* Fe₃Si₂O₆(OH)₃ [P31m]: DFT-r2SCAN theoretical density 3.44 g/cm3, energy relative to competing phases 47 meV atom⁻¹, atomisation energy per atom 5.17 eV atom⁻¹, N(EF) 0.36 per eV per atom
* Cs₂FeCrF₈ [P6̄2m]: r2SCAN+rVV10 modulus of rigidity (G) 22 GPa, modulus of elasticity 56 GPa
* Gd₂Ni₂Sn [Immm]: DFT-r2SCAN magnetization M 2.92 Bohr magnetons per atom
* Rh₂PtAl₄ [P4/mmm]: DFT-PBE ΔEf -0.92 eV atom⁻¹